{"formula": "In4Sb3Bi", "sg": "P-43m", "case": "+4.5% biaxial strain in the (001) plane", "xc": "LDA+SOC", "volume per atom [Å³/atom]": 35.5}
{"formula": "TiTaC", "sg": "R3m", "xc": "DFT-PBEsol", "volume per atom [Å³/atom]": 13.2}
{"formula": "Al2In2PAsSb2", "sg": "Cm", "case": "-1% uniaxial strain along [100]", "xc": "DFT (r2SCAN)", "volume per atom [Å³/atom]": 27.9}
{"formula": "GaScIn2N4", "sg": "Cm", "xc": "DFT (r2SCAN)", "volume per atom [Å³/atom]": 11.5}
{"formula": "Ba3Ti2S7", "sg": "I4/mmm", "case": "at 0.5 GPa", "xc": "optB88-vdW", "volume per atom [Å³/atom]": 24.5}
{"formula": "NiPt2Au9", "sg": "C2/m", "case": "+1.5% biaxial strain in the (001) plane", "xc": "DFT (r2SCAN)", "volume per atom [Å³/atom]": 16.7}
{"formula": "MgAg2GeSe4", "sg": "I-4", "case": "+1.6% uniaxial strain along [100]", "xc": "vdW-DF3-opt1", "volume per atom [Å³/atom]": 25.2}
{"formula": "TiSiO4", "sg": "Cmmm", "case": "at 10 GPa", "xc": "rigid-ion Morse (force field)", "volume per atom [Å³/atom]": 9.1}